Computed values

Ga2O3 [C2/m] (β-gallia-type structure, axes b < c < a, β = 104°, in biaxial tension in (010), equal strains in the plane, free along its normal) was studied in RPBE (remark: the structure may change to another form before the highest stress; past the first instability in r2SCAN), where its mean in-plane Cauchy stress at a biaxial strain of 14.8% equals 14.2 GPa and its mean in-plane Cauchy stress at a biaxial strain of 15% equals 12.8 GPa.

electron-impact ion-pair formation from gas-phase MoOCl₂ giving MoCl₂⁺ and O⁻ was studied in ωB97M-V//ωB97X-D3(BJ) (remark: not checked against measurements), where its thermochemical threshold at 0 K equals 13.74 eV.

the surface reaction CH₂CHCH* → CHCHCH* + H* on the Si-terminated IrSi(011) surface (axes b < a < c) was studied in rev-vdW-DF2 (remark: this method missed its lab check), where its activation barrier relative to the adsorbed reactant equals 0.66 eV.

Within rev-vdW-DF2, SiMeCl3 adsorbed on Ru(0001), with a quarter layer of O in hcp hollows (2×2) (coverage 0.99 per nm², reacted: split into SiCH3Cl (on O and Ru) and 2 × Cl (on Ru), 2 Si-Cl bonds opened) (remark: not checked against measurements; other products may be lower) is found to have a reactive adsorption energy relative to the gas-phase molecule (negative = exothermic) of -2.49 eV.

Within HISS, an O vacancy with added 2 H near the interface of amorphous HfO2 on amorphous InGaZn4O7 (1.8 Å into the amorphous HfO2 from interface 1) (remark: one site in one model; the defect moves or rebonds away from this site; a lower structure may be missing; not checked against measurements) is found to have a total detachment energy of 2 H to free atoms at unchanged charge state +2 of 3.91 eV.

SrAu₂Sn₂ [P4/nmm] (geometry optimized at the r²SCAN level) was studied in r2SCAN+SOC, where its ballistic conductance per unit area across the (001) plane equals 0.318 ×10¹⁵ S/m², its ballistic conductance per unit area across the (100) plane equals 0.504 ×10¹⁵ S/m², its ballistic conductance per unit area across the (110) plane equals 0.493 ×10¹⁵ S/m², its ballistic conductance per unit area across the (101) plane equals 0.492 ×10¹⁵ S/m² and its ballistic conductance per unit area across the (111) plane equals 0.486 ×10¹⁵ S/m².

the gas-phase reaction GaMe2(OiPr) + HF → GaMeF(OiPr) + CH4 was studied in transition-state theory on ωB97M(2)//PBE0-D3(BJ) (remark: not checked against measurements; the barrier from the reactants' complex may be much higher), where its log10 k_eff (s⁻¹) per molecule at 100 Pa co-reactant pressure and 200 °C equals -1.8, its log10 k_eff (s⁻¹) per molecule at 100 Pa co-reactant pressure and 300 °C equals -1.0 and its log10 k_eff (s⁻¹) per molecule at 100 Pa co-reactant pressure and 400 °C equals -0.5.

Within ωB97M-V//r2SCAN+rVV10, SiH4 adsorbed on GaN(0001), with H on three in four of the top Ga atoms (adsorbed without dissociation, 0.95/nm²) (remark: not checked against measurements; the slab has an unscreened polarization field) is found to have an adsorption energy (negative if bound) of -0.64 eV.

Within rev-vdW-DF2, the reaction MoOCl4* + H* → MoOCl3* + HCl* on Mo/N-terminated β-Mo2N(001) (remark: this method puts whole depositions too far uphill) is found to have a reaction energy for separately adsorbed reactants and products of 1.03 eV.

the reaction TiI* → Ti* + I* on Si-terminated C54-TiSi2(111) precovered with 8.8 Si per nm² (slab cell with a surface area of 1.36 nm²) was studied in harmonic transition-state theory on optB88-vdW//rev-vdW-DF2 (remark: the same calculation in rev-vdW-DF2 missed its lab check on clean surfaces' barriers; no saddle was found on the path), where its log₁₀ of the forward rate constant kf (s⁻¹) at 200 °C equals 3.2, its log₁₀ of the forward rate constant kf (s⁻¹) at 300 °C equals 5.0, its log₁₀ of the forward rate constant kf (s⁻¹) at 400 °C equals 6.2 and its common logarithm of the rate constant of the back reaction in s⁻¹ per site, at 300 °C and unit coverages equals 12.1.

Interstitial H next to interstitial H in 4H-SiC [P63mc] (4H polytype, charge 0, C3v symmetry, atom: the other of the defect's two H, with 1 H as neighbours) was studied in DFT-r2SCAN, where its largest principal self-force constant with all other atoms frozen equals 31.6 eV/Å², its on-site force constant along the intermediate principal axis (all other atoms fixed) equals 5.31 eV/Å², its on-site force constant along the softest direction (all other atoms fixed) equals 5.13 eV/Å² and its ΔZPE (H − D, harmonic approximation) equals 85 meV.

An O atom (bonded to 1 In, 1 Ga and 2 Zn; 3.80 Å from the defect) at interstitial H (charge -1; as a hydroxyl; nearest metals Ga at 2.6 Å, Zn at 2.6 Å, Ga at 2.7 Å, Zn at 2.7 Å and In at 3.0 Å) in amorphous InGaZnO₄ quenched at 270 K/ps was studied in DFT-r2SCAN (remark: such values missed their lab check; a learned potential made the glass; it may ionize in a larger cell; metals trap two of the electrons, and in HSE06 such forms are almost never as stable as charge +1; includes a lasting rearrangement of the glass), where its C_Q (e²qQ/h) of ¹⁷O equals 3.72 MHz and its EFG asymmetry parameter η equals 0.53.

Within RPBE on r2SCAN+rVV10 geometries, a Pca2_1 ZrO₂(111) ferroelectric capacitor with V-terminated VN(111) electrodes under short-circuit boundary conditions (d = 6 cation planes, B1-phase VN strained to be commensurate with the film, one domain, abrupt junctions, P referred to the cubic fluorite parent phase) (remark: the same calculation in HSE06 missed its lab check; the electrode is strained by up to 6.5%; an electrode reconstructed; the film became distorted at an interface) is found to have an n-type Schottky barrier with polarisation pointing away from the interface of 0.62 eV, a conduction-band offset from the electrode Fermi level (P toward the interface) of 0.91 eV, a p-type SBH (polarization away from the interface) of 3.29 eV and a p-type Schottky barrier with polarisation pointing towards the interface of 3.00 eV.

Within PW6B95-D3(BJ)//ωB97X-D3(BJ), an intermediate of the gas-phase reaction SiCl(CH3)3 + Si(CH3)(OSiH3)3 → Si(CH3)4 + SiCl(OSiH3)3 (singlet, whose only reacting bonds are the old Si-C and the new Si-C; second reactant: a molecular model of a methyl; surface modeled: a low-k organosilicate) (remark: not checked against measurements) is found to have a ΔH(298 K) relative to separated reactants of 189.8 kJ/mol.

A Cl atom (bonded to Hf, and to Hf of the surface; accepting an H bond from O; one of 2 alike) of intact adsorbed HfCl4 on hydroxylated m-HfO₂(1̄11) with terminal and bridging OH coverages of 2.3 and 2.3 nm⁻² (adsorbed at a surface density of 0.76 × 10¹⁴ per cm²) was studied in r2SCAN on r2SCAN+rVV10 geometries (remark: partly dissociated, with a bond stretched by over 18%; at best metastable, as a reacted form is lower; a bond of the surface opens), where its net Bader charge of the chlorine atom in the ground state equals -0.70 e, its Cl Bader charge (core-hole state, incl. hole charge) equals 0.01 e, its core-hole-induced increase in the adsorbate's Bader electron count (overestimates CT) equals 0.21 and its range (max − min) of Cl 2p3/2 shifts over like atoms in the initial-state approximation equals 0.05 eV.

N-decorated O vacancy near the interface of amorphous Al₂O₃ on amorphous InGa₃Zn₂O₈ (a-InGa₃Zn₂O₈ side of interface 1, d = 2.6 Å) was studied in TASK (remark: one site in one model; a metastable level in HSE06; the same calculation in HSE06 missed its lab check), where its trap energy ET − EV for the +1/0 transition, with respect to the a-InGa₃Zn₂O₈ valence band equals 1.70 eV.